First-principles data

Formula, Case, Method, Remark, Result
bare hexagonal La2O3(0001), "ordered monolayer of C6H6O (R-OH → RO* + H*, R = phenyl, H* on a surface anion)", r²SCAN+rVV10 on rev-vdW-DF2 geometries, "not checked against measurements; a small difference, which magnifies errors; at one density or more, includes a rearrangement of the surface", differential reaction energy per molecule from 2.99 to 3.74 molecules/nm² (negative = favorable) -2.6 eV; differential reaction energy per molecule from 3.74 to 4.99 molecules/nm² (negative = favorable) -1.5 eV
clean rutile TiO2 (110) surface, "ordered monolayer of C6H6O (R-OH → RO* + H*, R = phenyl, H* on a surface anion)", rev-vdW-DF2, "not checked against measurements; sensitive to the slab's thickness; a small difference, which magnifies errors", differential reaction energy per molecule from 2.61 to 3.49 molecules/nm² (negative = favorable) -1.3 eV
bare Ti(0001), "ordered monolayer of the thiol C12H26S (R-SH → RS* + ½ H2, R = dodecyl)", BEEF-vdW on rev-vdW-DF2 geometries, "not checked against measurements; r2SCAN+rVV10's magnetism here may be an artefact; a small difference, which magnifies errors; at one density or more, without spin, though the layer may be magnetic", differential reaction energy per molecule from 3.85 to 4.49 molecules/nm² (negative = favorable) -3.2 eV; differential reaction energy per molecule from 4.49 to 5.39 molecules/nm² (negative = favorable) -2.2 eV
"Si(111), with one OH on each top Si atom", "ordered monolayer of the aminosilane C14H16F17NSi (O-H* + R-SiMe2(NMe2) → O-SiMe2R* + HNMe2, R = 1H,1H,2H,2H-perfluorodecyl)", rev-vdW-DF2, "not checked against measurements; a small difference, which magnifies errors", differential reaction energy per molecule from 2.23 to 2.61 molecules/nm² (negative = favorable) -1.1 eV; differential reaction energy per molecule from 2.61 to 3.13 molecules/nm² (negative = favorable) 0.9 eV
bare rutile GeO2(110), "ordered monolayer of the carboxylic acid C11H5F17O2 (R-COOH → RCOO* + H*, R = 1H,1H,2H,2H-perfluorodecyl, H* on a surface anion)", rev-vdW-DF2, "not checked against measurements; sensitive to the slab's thickness; a small difference, which magnifies errors", differential reaction energy per molecule from 2.24 to 2.80 molecules/nm² (negative = favorable) -2.7 eV; differential reaction energy per molecule from 2.80 to 3.74 molecules/nm² (negative = favorable) -1.1 eV
pristine α-Al2O3(1-102), "ordered monolayer of the alcohol C4H10O (R-OH → RO* + H*, R = butyl, H* on a surface anion)", r²SCAN+rVV10 on rev-vdW-DF2 geometries, "not checked against measurements; a small difference, which magnifies errors; at one density or more, protons moved, so the layer isn't quite the equation's product", differential reaction energy per molecule from 2.74 to 4.11 molecules/nm² (negative = favorable) -2.1 eV
clean Rh(111) single-crystal surface, "ordered monolayer of the phosphonic acid C12H27O3P (R-PO(OH)2 → RPO3* + H2, R = dodecyl)", BEEF-vdW on rev-vdW-DF2 geometries, "not checked against measurements; a small difference, which magnifies errors", differential reaction energy per molecule from 3.22 to 4.02 molecules/nm² (negative = favorable) -1.5 eV; differential reaction energy per molecule from 4.02 to 4.60 molecules/nm² (negative = favorable) 1.0 eV
"bare WC(0001), ending in W", "ordered monolayer of the thiol C18H38S (R-SH → RS* + ½ H2, R = octadecyl)", BEEF-vdW on rev-vdW-DF2 geometries, "not checked against measurements; a small difference, which magnifies errors", differential reaction energy per molecule from 3.90 to 4.55 molecules/nm² (negative = favorable) -2.5 eV; differential reaction energy per molecule from 4.55 to 5.47 molecules/nm² (negative = favorable) -0.3 eV
clean θ-TaN(0001) slab terminated in Ta, "ordered monolayer of the phosphonic acid C10H6F17O3P (R-PO(OH)2 → RPO3H* + ½ H2, R = 1H,1H,2H,2H-perfluorodecyl)", rev-vdW-DF2, "not checked against measurements; the uncoated surface has a lower, rebuilt form; a small difference, which magnifies errors; at one density or more, a packing that reacted further is lower, so the layer may not last", differential reaction energy per molecule from 2.69 to 3.36 molecules/nm² (negative = favorable) -3.3 eV
clean W(110) single-crystal surface, "ordered monolayer of the carboxylic acid C12H22O2 (R-COOH → RCOO* + ½ H2, R = undec-10-enyl)", BEEF-vdW on rev-vdW-DF2 geometries, "not checked against measurements; a small difference, which magnifies errors; at one density or more, a carboxylate has bent over, and binds through its carbon too", differential reaction energy per molecule from 3.54 to 4.04 molecules/nm² (negative = favorable) -3.0 eV; differential reaction energy per molecule from 4.04 to 4.72 molecules/nm² (negative = favorable) -1.2 eV
bare Cu(110), "ordered monolayer of the phosphonic acid C4H11O3P (R-PO(OH)2 → RPO3H* + ½ H2, R = butyl)", BEEF-vdW on rev-vdW-DF2 geometries, "not checked against measurements; a thicker slab binds a little more weakly; a small difference, which magnifies errors", differential reaction energy per molecule from 3.19 to 3.72 molecules/nm² (negative = favorable) -2.2 eV; differential reaction energy per molecule from 3.72 to 4.46 molecules/nm² (negative = favorable) -1.6 eV
clean Ag(111) single-crystal surface, "ordered monolayer of the alcohol C10H5F17O (R-OH → RO* + ½ H2, R = 1H,1H,2H,2H-perfluorodecyl)", r²SCAN+rVV10 on rev-vdW-DF2 geometries, "not checked against measurements; a small difference, which magnifies errors", differential reaction energy per molecule from 2.32 to 2.78 molecules/nm² (negative = favorable) -0.9 eV; differential reaction energy per molecule from 2.78 to 3.47 molecules/nm² (negative = favorable) -0.6 eV
bare NiAl(110), "ordered monolayer of the carboxylic acid C12H24O2 (R-COOH → RCOO* + ½ H2, R = undecyl)", rev-vdW-DF2, "not checked against measurements; a small difference, which magnifies errors", differential reaction energy per molecule from 3.46 to 4.33 molecules/nm² (negative = favorable) -2.7 eV
β-Si3N4(0001) substrate with 6.0 OH sites/nm² and 6.0 NH sites/nm², "ordered monolayer of the silanetriol C12H25F3O3Si (O-H* + R-Si(OH)3 → O-Si(OH)2R* + H2O, R = 12,12,12-trifluorododecyl)", optB88-vdW on rev-vdW-DF2 geometries, "not checked against measurements; the silanes aren't cross-linked; the uncoated surface has a lower, rebuilt form; a small difference, which magnifies errors", differential reaction energy per molecule from 2.00 to 4.00 molecules/nm² (negative = favorable) -1.0 eV
unmodified ZrO2(-111) in the monoclinic phase, "ordered monolayer of the thiol C6H5F9S (R-SH → RS* + H*, R = 1H,1H,2H,2H-perfluorohexyl, H* on a surface anion)", r²SCAN+rVV10 on rev-vdW-DF2 geometries, "not checked against measurements; a small difference, which magnifies errors; at one density or more, protons moved, so the layer isn't quite the equation's product", differential reaction energy per molecule from 2.25 to 3.38 molecules/nm² (negative = favorable) -1.2 eV
"bare CoSi2(111), ending in a Si-Co-Si trilayer", "ordered monolayer of the carboxylic acid C13H26O2 (R-COOH → RCOO* + ½ H2, R = dodecyl)", r²SCAN+rVV10 on rev-vdW-DF2 geometries, "not checked against measurements; a small difference, which magnifies errors", differential reaction energy per molecule from 3.28 to 4.10 molecules/nm² (negative = favorable) -3.4 eV